Simulation summary

Al₂PAs [Pmc2₁, orthorhombic] was studied in DSH, where its theoretical bandgap energy equals 2.51 eV.